Sb on Si's site with added H near the interface of nitrided SiO2 on the polar faces of 4H-SiC, 3.1 Å into the 4H-SiC from interface 1 (4H-SiC Si face (0001), SiO2 nitrided) by r2SCAN meta-GGA (remark: one site in one model; its depth differs with its charge; this method missed its lab check) => bond length Si-H (q = 0) 1.473 Å, harmonic Si-H stretch wavenumber, charge state 0 2267 cm^-1, anharmonic silicon-hydrogen stretching wavenumber, charge 0 2199 cm^-1, harmonic Si-D bond-stretching wavenumber, charge state q = 0 1631 cm^-1, anharmonic Si–D stretching-mode wavenumber (q = 0) 1596 cm^-1